{"formula": "InCl3···SiF2 reactant complex on the gas-phase insertion pathway to In(SiClF2)Cl2", "case": "in the singlet electronic state", "xc": "ωB97M-V//ωB97X-D3(BJ)", "remark": "not checked against measurements", "enthalpy at 298 K relative to the separated reactants [kJ/mol]": -51.5}
{"formula": "the reactant complex of the gas-phase abstraction MoO2I2 + H → MoO2I + HI", "case": "doublet", "xc": "ωB97M-V//ωB97X-D3(BJ)", "remark": "not checked against measurements", "enthalpy at 298 K relative to the separated reactants [kJ/mol]": -56.7}
{"formula": "product complex of the vapor-phase ligand redistribution WCl5 + SiH(CH3)3 → WHCl4 + SiCl(CH3)3", "case": "doublet state", "xc": "PW6B95-D3(BJ)//ωB97X-D3(BJ)", "remark": "not checked against measurements; strong spin-orbit coupling is left out", "enthalpy at 298 K relative to the separated reactants [kJ/mol]": -59.3}
{"formula": "reactant complex of the gas-phase addition Ta((CH3)3CN)(N(CH3)2)3 + CH3OH → Ta((CH3)3CNH)(N(CH3)2)3(CH3O)", "case": "in the singlet electronic state", "xc": "PW6B95-D3(BJ)//ωB97X-D3(BJ)", "remark": "not checked against measurements", "enthalpy at 298 K relative to the separated reactants [kJ/mol]": -26.7}
{"formula": "reactant complex of the gas-phase reaction Hf(CH3O)3Cp + Si(OH)2(OSiH3)2 → Hf(OSi(OH)(OSiH3)2)(CH3O)2Cp + CH3OH", "case": "singlet; second reactant: a molecular model of a geminal silanol; surface modeled: silica", "xc": "PW6B95-D3(BJ)//ωB97X-D3(BJ)", "remark": "not checked against measurements", "enthalpy at 298 K relative to the separated reactants [kJ/mol]": -71.2}
{"formula": "product complex of the vapor-phase ligand redistribution NbF5 + Al(C2H5)3 → Nb(C2H5)F4 + Al(C2H5)2F", "case": "in the singlet electronic state", "xc": "PBE0-D3(BJ)//ωB97X-D3(BJ)", "remark": "not checked against measurements", "enthalpy at 298 K relative to the separated reactants [kJ/mol]": -167.2}
{"formula": "reactant complex (RC) for gas-phase formation of MoH(NHSi(NH2)3)(CO)5 from Mo(CO)5 and Si(NH2)4", "case": "singlet; second reactant: a molecular model of an amino group; surface modeled: silicon nitride", "xc": "PW6B95-D3(BJ)//ωB97X-D3(BJ)", "remark": "not checked against measurements", "enthalpy at 298 K relative to the separated reactants [kJ/mol]": -125.7}
{"formula": "reactant complex of the gas-phase reaction Hf(CH3O)3Cp + B(OH)(OSiH3)2 → Hf(OB(OSiH3)2)(CH3O)2Cp + CH3OH", "case": "singlet; second reactant: a molecular model of boron's hydroxyl; surface modeled: silica", "xc": "r2SCAN-D4//ωB97X-D3(BJ)", "remark": "not checked against measurements", "enthalpy at 298 K relative to the separated reactants [kJ/mol]": -76.0}
{"formula": "reactant complex for the gas-phase reaction of MoOF4 with Si(NH2)(OSiH3)3 to form Mo(NHSi(OSiH3)3)(OH)F4", "case": "singlet; second reactant: a molecular model of an amino group on oxide; surface modeled: silicon oxynitride", "xc": "PBE0-D3(BJ)//ωB97X-D3(BJ)", "remark": "not checked against measurements", "enthalpy at 298 K relative to the separated reactants [kJ/mol]": -51.5}
{"formula": "product complex of the vapor-phase ligand redistribution In(CH3)3 + Zn(C2H5)2 → In(C2H5)(CH3)2 + Zn(C2H5)(CH3)", "case": "in the singlet electronic state", "xc": "r2SCAN-D4//ωB97X-D3(BJ)", "remark": "not checked against measurements", "enthalpy at 298 K relative to the separated reactants [kJ/mol]": -36.3}
{"formula": "reactant complex of the gas-phase ligand exchange MoH2Cp2 + BCl3 → MoHCp2Cl + BHCl2", "case": "in the singlet electronic state", "xc": "PBE0-D3(BJ)//ωB97X-D3(BJ)", "remark": "not checked against measurements", "enthalpy at 298 K relative to the separated reactants [kJ/mol]": -45.8}
{"formula": "intermediate in the gas-phase ligand-exchange reaction CuI + AlH3 → CuH + AlH2I", "case": "2S+1 = 1, both reactant-side and product-side bonds present", "xc": "ωB97M-V//ωB97X-D3(BJ)", "remark": "not checked against measurements", "enthalpy at 298 K relative to the separated reactants [kJ/mol]": -157.3}